Computed values

Q: What does PBEsol ΔSCF on HSE06 geometries give for a Si atom (bonded to 3 C at 1.90 to 1.95 Å and 1 Si at 2.51 Å; 1.9 Å from the defect's centre; 3.2 Å into the 4H-SiC from the interface at the Si face (0001) of 4H-SiC) at a C vacancy (charge -2; 1.3 Å into the 4H-SiC from the interface at the Si face (0001) of 4H-SiC) in a stack of SiO2 on the {0001} faces of 4H-SiC (remark: atoms' shifts narrowly missed their lab check; one small model of the interface; the frozen core made Si's shifts 12% too large in test molecules)?
A: The Si 2p XPS peak shift toward higher binding energy relative to the mean line inside defect-free 4H-SiC is -1.69 eV, the Si 2p initial-state shift with respect to the average binding energy in the interior of the 4H-SiC without the defect is -1.41 eV and the Si 2p final-state shift with respect to the mean line in the interior of pristine 4H-SiC is -0.28 eV.

Task: estimate the HSE06 ΔSCF on r2SCAN geometries result for the O vacancy adjacent to H at an interstitial site in HfSiO4 (space group I41/amd, no. 141) (charge -1, atom: Si with 3 O at 1.68 to 1.71 Å, 1.4 Å from the defect) (remark: such values missed their lab check; the frozen core may make Si's shifts 10 to 20% too large).
Answer: ΔE_B(Si 2p) relative to the perfect crystal -1.86 eV

Q: What does PBEsol ΔSCF on HSE06 geometries give for a Si atom (bonded to 1 H at 1.51 Å and 3 Si at 2.35 Å; bonded to the added H; 5.0 Å into the Si from the interface) at a Si vacancy with added 3 H (charge -1; 3.3 Å into the Si from the interface) in a stack of SiO2 on (001) silicon (model 3) (remark: atoms' shifts narrowly missed their lab check; one small model of the interface; the frozen core made Si's shifts 12% too large in test molecules)?
A: The Si 2p BE shift (zero at the mean line inside defect-free Si) is -0.44 eV, the ΔE_init(Si 2p) relative to the mean binding energy inside the defect-free Si is -0.53 eV and the Si 2p XPS shift, screening part (ref. average peak position inside defect-free silicon) is 0.09 eV.